Calculated properties

With rSCAN, we obtain for In2GaYN4 [Pm] a computed band gap of 1.0 eV.
Calculations on HfNiGe [F-43m] (-1% biaxial strain in the (001) plane) with GGA-PBE (remark: without LO-TO splitting) yield a highest zone-center phonon frequency of 246 cm⁻¹.
Calculations on Fe6Co6PtNi [P4mm] (+1% biaxial strain in the (100) plane, other dimensions held) with r2SCAN meta-GGA yield a net magnetic moment of 2.2 μB per atom.
Calculations on alpha-CsPbI3 [Pm-3m] with HSE06 hybrid DFT yield a computed band gap of 2.0 eV.
Calculations on a two-dimensional crystal of BiSbSe3 with GGA-PBEsol yield an electron affinity of 5.1 eV.
Calculations on NaCl-type lithium iodide (at 4 GPa) with r2SCAN+SOC yield a computed smallest direct gap of 5.321 eV. Measurements on LiI (NaCl structure, Fm-3m) at ambient pressure find a band gap of 6.1 eV.
Calculations on a two-dimensional crystal of Mo3S5Te (+2% biaxial strain in its plane) with vdW-DF2 yield an energy relative to the unstrained cell of 10.03 meV/atom and a mean in-plane stress, positive in tension of 2.361 N/m.
Calculations on bcc elemental iron with GGA-PBEsol yield an elastic constant C12 of 178.5 GPa, an elastic constant C44 of 131.4 GPa, a largest spin moment on one atom of 2.140 μB, a Poisson's ratio (Hill average) of 0.301, a longitudinal speed of sound in a polycrystal of 6.609 km/s and a transverse speed of sound in a polycrystal of 3.529 km/s. Measurements on it find a C12 of 135 GPa (α, single crystal, 298 K), a C44 of 116 GPa (α, 298 K), an ordered moment of 2.18 μB (for Fe, spin moment, 3d plus 4s, neutron diffraction), a Poisson's ratio of 0.291 (treated as isotropic solid), a longitudinal speed of sound of 5.952 km/s and a transverse speed of sound of 3225 m/s (polycrystal, soft iron).
With GGA-PBEsol, we obtain for In2AlP2Sb [Imm2] (+1.5% biaxial strain in the (100) plane, other dimensions held) an energy relative to the unstrained cell of 5.325 meV/atom and a mean in-plane stress, positive in tension of 2.085 GPa.
Calculations on a two-dimensional crystal of titanium(III) bromide (TiBr3) (+0.75% biaxial strain in its plane) with GGA-PBEsol yield a mean distance to the nearest neighbour of 2.557 Å, a height between the outermost atoms of 2.985 Å, a shortest distance from Br to its first shell of neighbours of 2.557 Å and a longest distance from Br to its first shell of neighbours of 2.557 Å.
With GGA-PBEsol, we obtain for BaCo2Bi2O [P4/mmm] a volume of 21 Å³ per atom.
With GGA-PBE, we obtain for AuGaSe2 [C2/m] (on the lattice of AuGaS2) a computed band gap of 0.0 eV.
With DFT-LDA, we obtain for gamma-molybdenum monocarbide [P-6m2] a lowest optical phonon at the zone centre (negative if imaginary) of 573.0 cm⁻¹.
With r2SCAN+rVV10, we obtain for LuScTa2O8 [C2] (-3% biaxial strain in the (001) plane, other dimensions held) a computed band gap of 4.3 eV.
With GGA-PBE, we obtain for SrPbF4 [R-3m] (+2% biaxial strain in the (0001) plane, other dimensions held) an energy relative to the unstrained cell of 4.872 meV/atom and a mean in-plane stress, positive in tension of 2.655 GPa.
With r2SCAN meta-GGA, we obtain for Pb2ZnTe3 [I4/mmm] a volume of 32 Å³ per atom.
With DFT-LDA, we obtain for InB2N2P [P3m1] a computed band gap of 0.0 eV.
Calculations on Hf4Sn2SiGeO16 [P-4m2] (+0.8% uniaxial strain along [110]) with r2SCAN meta-GGA yield a mean transverse strain of -0.318 %.
Calculations on CoRh2NiAl4 [I4mm] with SevenNet-l3i5 (machine-learned potential) (remark: without LO-TO splitting) yield a highest zone-center phonon frequency of 359 cm⁻¹.
With PW91, we obtain for PbGe2Te3 [P-3m1] a computed smallest direct gap of 0.594 eV.
Calculations on Cu2ScAlO4 [P-1] (on the lattice of Cu2InAlO4) with GGA-PBE yield a bulk modulus of 122 GPa.
With r2SCAN+rVV10, we obtain for carborundum (SiC) [P-6m2] (-2% uniaxial strain along [1-100]) an energy relative to the unstrained cell of 8.667 meV/atom and a uniaxial stress, positive in tension of -9.841 GPa.
With PET-MAD-S 1.6 (machine-learned potential), we obtain for Ba2TiSnO6 [Amm2] (+2.4% uniaxial strain along [001]) an energy relative to the unstrained cell of 4.772 meV/atom and a uniaxial stress, positive in tension of 4.586 GPa.
Calculations on ordered Mg0.5Hg0.5S [R3m] (+3% biaxial strain in the (0001) plane) with r2SCAN meta-GGA yield an energy relative to the unstrained cell of 13.53 meV/atom and a mean in-plane stress, positive in tension of 2.964 GPa.